First-principles data

Si2SSe3 (C2/m), C2/m order with 0% unlike pairs / HSE06+D3 / energy relative to the ordered Cm structure 0.440 meV/atom
Au5In2Sn2 (#164) / PBEsol (remark: doubtful) / c-axis lattice parameter 11.98 angstrom
Ni8Zn (#139), under uniaxial strain of +2% in the [110] direction, other dimensions fixed / PBEsol / magnetic moment 0.4 μ_B/atom
Co2NiCu2 (C2/m), -1% uniaxial strain along [010] / EAM (force field) / cell volume per atom 11 Å³/atom